First-principles data

At the r²SCAN level, an In atom (neighbours O at 2.10, 2.10, 2.10, 2.21 and 2.35 Å; H at 2.28 Å; nearest metal Ga at 2.96 Å; 2.28 Å from the defect) at an O vacancy holding two H (charge +1; as two H on metals; the missing O was bonded to 2 In and 1 Ga; nearest metals Ga at 1.7 Å, In at 2.0 Å, In at 2.4 Å, Ga at 3.3 Å and Zn at 3.9 Å) in low-density amorphous InGaZnO4 (4.75 g/cm³) (remark: a learned potential made the glass; the structure isn't a minimum in HSE06; this method's Ga and In couplings were 30 to 70% too small in two measured radicals; the isotropic part lacks core polarization; this form is never the stable one in HSE06) shows a ¹¹⁵In Fermi contact hyperfine coupling of -171 MHz, a principal hyperfine parameter A_ii of ¹¹⁵In (smallest in magnitude) of -163 MHz, a ¹¹⁵In hyperfine coupling tensor principal component (intermediate in magnitude) of -173 MHz and a ¹¹⁵In A-tensor principal value (largest by absolute value) of -177 MHz.